Calculated properties

Task: estimate the HSE result for Mg3WO6 [R-3, rhombohedral].
Answer: magnetic moment per atom 0.00 μB per atom